{"compound": "ordered Hf0.5Ti0.5O2", "space_group": "Pbcn", "method": "DFT (r2SCAN)", "volume [Å³ per atom]": 11}
{"compound": "AuGaTeS", "space_group": "Pna2_1", "method": "hybrid DFT (HSE06)", "calculated band gap [eV]": 1.7}
{"compound": "WBO4", "space_group": "Amm2", "system": "(010) face", "method": "DFT (r2SCAN)", "surface energy [J/m²]": 0.5}
{"compound": "InWO4", "space_group": "C2/m", "method": "DFT (r2SCAN)", "calculated Kane energy of the transition across the least direct gap [eV]": 0.00}
{"compound": "Hf4CN3", "space_group": "R-3m", "method": "DFT (r2SCAN)", "volume [Å³ per atom]": 12}
{"compound": "Sc6WO12", "space_group": "R-3", "system": "(0001) face", "method": "DFT (r2SCAN)", "surface energy [J/m²]": 0.9}
{"compound": "TiCuGe", "space_group": "Pnma", "method": "r²SCAN+rVV10, from the Fermi surface", "mean plasma frequency [eV]": 2.56}
{"compound": "ZnSc8Ti9N18", "space_group": "C2/m", "system": "(100) face", "method": "DFT (r2SCAN)", "work function [eV]": 2.5}
{"compound": "Pb4Sn2TaAsO13", "space_group": "P2_1", "method": "DFT (r2SCAN)", "formation energy [eV per atom]": -1.8}
{"compound": "Ti4NbC3N2", "space_group": "R3m", "method": "DFT (r2SCAN)", "volume [Å³ per atom]": 10}
{"compound": "Ta9Fe21Al10", "space_group": "P4/m", "method": "DFT (r2SCAN)", "shear modulus [GPa]": 157, "Young's modulus [GPa]": 385}
{"compound": "MgTiB4", "space_group": "P6/mmm", "method": "DFT (r2SCAN)", "formation energy [eV per atom]": -0.6}